Computed values

Ru(0001) surface with a 1/4 ML p(2×2) oxygen adlayer in hcp hollow sites, surface Ru atom (bonded to H, O and 9 Ru; 1.1 Å below the adsorbate-free surface's top heavy atom; one of 2 alike) beside reacted AlH3(NMe3) (split into C3H11AlN (on O and Ru) and H (on Ru)), surface coverage 0.99 nm⁻² / r²SCAN on r²SCAN+rVV10 geometries (remark: other products may be lower) / Bader effective charge of ruthenium in the ground state: 0.31 e / final-state partial charge on Ru from Bader analysis, including the charge of the core hole: -0.01 e